DFT results

PbAl2HfO6 [P-3m1] / CHGNet 0.3.0 (machine-learned potential) / volume 12.3 Å³/atom